palladium bismuth sulfide Pd8Bi2S (Immm, No. 71); r²SCAN; magnitude of e²qQ/h at the S site: 2.29 MHz; highest ν_NQR(S): 1.25 MHz